Computed values

Ba3Br2Cl4 (No. 38)
functional: DFT-HSE06
remark: doubtful: it includes the strain energy of another functional's geometry
formation energy referenced to the P-62m phases of BaBr2 and BaCl2: 33.52 meV atom⁻¹